First-principles data

Within r²SCAN, Ta<sub>3</sub>Fe<sub>2</sub> (I4/mmm) is found to have an enthalpy of formation of 0.01 eV atom⁻¹.
Within PBEsol, ReGaSi (P4/nmm) is found to have an enthalpy of formation of -0.37 eV atom⁻¹.
Within PBEsol, Nd2CdHg (P4/mmm) (1 + 1 superlattice) is found to have an enthalpy of formation of -0.43 eV atom⁻¹.
Zr<sub>2</sub>TaSb (P4/mmm) was studied in r²SCAN, where its enthalpy of formation equals -0.39 eV atom⁻¹.
Within MACE-MPA-0 (machine-learned potential), Y<sub>2</sub>CuAgO<sub>4</sub> (P-3m1) (2 + 2 superlattice) is found to have an enthalpy of formation of -2.46 eV atom⁻¹.
Within PET-OMat-S (machine-learned potential), MgMnSe<sub>2</sub> (P4/mmm) (3 + 3 superlattice) (remark: not the ground state) is found to have an enthalpy of formation of -0.80 eV atom⁻¹.
Within HSE06, ScCoC<sub>2</sub> (Amm2) is found to have an enthalpy of formation of -0.27 eV atom⁻¹.
Within LDA, Cu5Au5Sn2 (P2) (1 + 1 superlattice) (remark: doubtful: it includes the strain energy of another functional's geometry) is found to have an enthalpy of formation of -0.02 eV atom⁻¹.
Ti<sub>4</sub>CdAu (Pmmn) (2 + 2 superlattice) was studied in r²SCAN, where its enthalpy of formation equals -0.21 eV atom⁻¹.
Within r²SCAN, TaTiCo<sub>6</sub> (P4/nmm) (2 + 2 superlattice) (remark: doubtful: it includes the strain energy of another functional's geometry) is found to have an enthalpy of formation of -0.11 eV atom⁻¹.
TaNbV<sub>2</sub>Cr<sub>2</sub> (Imm2) (1 + 1 superlattice) was studied in OFR2, where its enthalpy of formation equals -0.12 eV atom⁻¹.
Within PBEsol, Sc4Te2SeS (R3m) (1 + 1 superlattice) is found to have an enthalpy of formation of -1.55 eV atom⁻¹.
Within PBEsol, HfTiV<sub>4</sub>Mo<sub>2</sub>N<sub>4</sub> (Pmn2<sub>1</sub>) (2 + 2 superlattice) is found to have an enthalpy of formation of -0.93 eV atom⁻¹.
CuBSeS (I2<sub>1</sub>2<sub>1</sub>2<sub>1</sub>) (1 + 1 superlattice) was studied in r²SCAN, where its enthalpy of formation equals -0.32 eV atom⁻¹.
orthorhombic TaMoRu₂Si₂ (Pmm2, #25) (superlattice, 2/2 stacking) was studied in PET-OMat-S (machine-learned potential), where its enthalpy of formation equals -0.42 eV atom⁻¹.
BaSrAu<sub>2</sub>As<sub>2</sub> (P-3m1) (1 + 1 superlattice) was studied in MACE-MPA-0 (machine-learned potential), where its enthalpy of formation equals -0.93 eV atom⁻¹.